DFT results

crystal & space group & method & result & measured \\
\hline
ZnIBr & I2_12_12_1 & r2SCAN+rVV10 & computed lowest direct bandgap 3.58 eV & - \\
Ca2Hg2Te & R-3m & DFT (r2SCAN) & transport spin polarisation Pt (negative for minority spin) 0.0 %; minimum plasma energy ħω_p over all directions 3.08 eV; max. eigenvalue of the ωp tensor 3.15 eV; ρλ figure of merit 32.0 10⁻¹⁶ Ω m²; resistivity–mean free path product along the most favorable axis 31.4 10⁻¹⁶ Ω m²; ρλ figure of merit along the least favorable axis 33.4 10⁻¹⁶ Ω m² & - \\
SnNb5Se8 & C2/m & r2SCAN, from the Fermi surface & average Drude plasma frequency 1.75 eV & - \\
BiBr3 & Immm & r2SCAN+D4 & crystal density 5.32 g cm⁻³; E_hull (compound itself excluded from the hull) 42 meV atom⁻¹ & BiBr3 (P21/c): density = 5720 kg/m³ (298 K) \\